Simulation summary

At the DFT (r2SCAN) level, tetragonal Cu₅MnGe₂ (P4/mmm, No. 123) shows a smallest copper–copper separation d_min of 2.59 angstrom, a NN Cu–Ge separation of 2.59 angstrom and a NN Mn–Ge separation of 2.61 angstrom.

At the DFT (r2SCAN) level, K2PuF6 (Immm) shows a size of the spin moment per plutonium atom with spin-orbit interaction included of 3.40 μ_B and a net μ_spin (SOC) of 3.85 μB per formula unit.